We ran r2SCANh on Al1 Li1 O4 Zn2 (No. 121) and found that its calculated maximum bandgap in the neighbourhood of the Fermi energy is 4.019 eV and its calculated gap between the highest occupied and lowest unoccupied levels is 4.019 eV.